DFT results

silylated SiO2 (α-cristobalite, (101) face) with 2.4 –OSi(CH₃)₃ and 2.4 residual OH per nm², surface Si atom (bonded to O and 2 C, and to O of the adsorbate; 1.3 Å below the adsorbate-free surface's top heavy atom) beside reacted acetone (turned into C4H9O (with CH3 from the slab, on Si)), areal coverage of 0.61 per square nanometer by r2SCAN+rVV10 (remark: one of several forms of this termination; other products may be lower) => bond length Si-O 1.67 Å, shortest bond length Si-C 1.85 Å, longest bond length Si-C 1.86 Å, bond length Si-O (to the adsorbate) 1.63 Å